First-principles data

FeSi-type AuBe, (001) surface, 9.3 Å film
functional: DFT-PBEsol
surface energy: 1.33 J/m²

orthorhombic Cu₄Ag₂GaSn in Amm2
functional: DFT-r2SCAN
calculated band gap: 0.00 eV

rhombohedral CdSiCTe in R3m, (11-20) surface, 3.9 Å film
functional: WC
electron affinity: 3.92 eV

L11 AgSbTe₂, (11-20) surface, 6.4 Å film
functional: DFT-PBEsol
work function: 4.61 eV